First-principles data

[hybrid DFT (HSE06)] Mg2LaAg (No. 216), strontium on the lanthanum site, substitution level 1/8: density of states within about 0.4 eV of the Fermi level = 0.543 states/eV per atom
[BEEF-vdW] L12 Ni3Ge, bismuth on the germanium site, substitution level 1/8: density of states within about 0.4 eV of the Fermi level = 0.708 states/eV per atom
[HISS] Sc8SnSb5 (No. 82), arsenic on the antimony site (site 1 of 2), substitution level 1/10: density of states within about 0.4 eV of the Fermi level = 0.790 states/eV per atom
[DFT-PBEsol] α-Ta2C (P-3m1), Ir substituting for Ta, 16.7% Ir: density of states within about 0.4 eV of the Fermi level = 0.451 states/eV per atom